- rhombohedral intermetallic Y4CuZn2Ga in R-3m: r2SCAN meta-GGA real permittivity ε′ at 633 nm 3.5, imaginary part of the dielectric function at 633 nm 17
- HfTiInC in P-6m2: r2SCAN meta-GGA real permittivity ε′ at 633 nm 5.7, imaginary part of the dielectric function at 633 nm 18